Ca2NiAg (P4/mmm) by r2SCAN -> density 4.56 g/cm³, energy above competing phases 163 meV/atom, cohesive energy 2.97 eV/atom, states at Fermi level 0.59 per eV per atom
FeTiO3F (Cc) by r²SCAN+U -> lead of the best altermagnetic order over the best other -0.5 meV per magnetic atom
Cs4BiCu6SbF22 (Cm), transition: either by HSE06 fit to orders -> Curie-Weiss temperature by the fit to orders in HSE06 -102 K
Ag3(PF6)Te (R-3) by r2SCAN -> density 5.65 g/cm³, energy above competing phases 14 meV/atom, cohesive energy 3.55 eV/atom